Computed values

Compound & Space group & System & Method & Remark & Result \\
\hline
NbN & P-6m2, hexagonal & vacancy-mediated migration of rhodium, substitutional on the Nb site, paired with V_Nb & PBEsol on r²SCAN geometries & not checked against measurements; activation energies built on it missed their lab check & migration energy in the (001) plane 3.11 eV; E_m (3D), upper bound 3.75 eV; energy of the highest solute–vacancy exchange transition state above the lowest-energy solute–vacancy pair 2.86 eV \\
bare monoclinic HfO2(-111) & - & C atom (in C3H9Si; bonded to 3 H and Si; one of 3 alike) of the adsorbed product of the step SiMe3(NMe2) → SiMe3* + NMe2*, coverage 0.76 per nm² & r²SCAN ΔSCF on r²SCAN+rVV10 geometries & not checked against measurements; the product may have lower forms & E_B(C 1s) − E_B(C 1s of C bonded to 3 H and one Si in SiMe3(NMe2) gas) -0.19 eV \\